Calculated properties

CuIn$_2$ in C2/c
functional: DFT (r2SCAN)
spectral reflectance R(λ) at 450 nm: 81 %
spectral reflectance R(λ) at 550 nm: 82 %
spectral reflectance R(λ) at 633 nm: 79 %
spectral reflectance R(λ) at 650 nm: 78 %

Nb$_2$Ru$_5$Ge in Pbam
functional: DFT (r2SCAN)
spectral reflectance R(λ) at 450 nm: 62 %
spectral reflectance R(λ) at 550 nm: 59 %
spectral reflectance R(λ) at 633 nm: 56 %
spectral reflectance R(λ) at 650 nm: 56 %

Ni$_2$AuAl in Pmmn
functional: DFT (r2SCAN)
spectral reflectance R(λ) at 450 nm: 49 %
spectral reflectance R(λ) at 550 nm: 53 %
spectral reflectance R(λ) at 633 nm: 57 %
spectral reflectance R(λ) at 650 nm: 57 %

LaYSn in I4/mmm
functional: DFT (r2SCAN)
spectral reflectance R(λ) at 450 nm: 40 %
spectral reflectance R(λ) at 550 nm: 44 %
spectral reflectance R(λ) at 633 nm: 51 %
spectral reflectance R(λ) at 650 nm: 51 %

Ba$_3$Zn$_2$Ga$_2$ in C2/m
functional: DFT (r2SCAN)
spectral reflectance R(λ) at 450 nm: 43 %
spectral reflectance R(λ) at 550 nm: 48 %
spectral reflectance R(λ) at 633 nm: 55 %
spectral reflectance R(λ) at 650 nm: 56 %

Pd$_8$Au in I4/mmm
functional: DFT (r2SCAN)
spectral reflectance R(λ) at 450 nm: 64 %
spectral reflectance R(λ) at 550 nm: 69 %
spectral reflectance R(λ) at 633 nm: 71 %
spectral reflectance R(λ) at 650 nm: 72 %

HfTaSi$_2$As$_2$ in P4mm
functional: DFT (r2SCAN)
spectral reflectance R(λ) at 450 nm: 51 %
spectral reflectance R(λ) at 550 nm: 46 %
spectral reflectance R(λ) at 633 nm: 43 %
spectral reflectance R(λ) at 650 nm: 42 %

Sr$_3$Au$_2$Al$_9$ in Immm
functional: DFT (r2SCAN)
spectral reflectance R(λ) at 450 nm: 59 %
spectral reflectance R(λ) at 550 nm: 58 %
spectral reflectance R(λ) at 633 nm: 59 %
spectral reflectance R(λ) at 650 nm: 59 %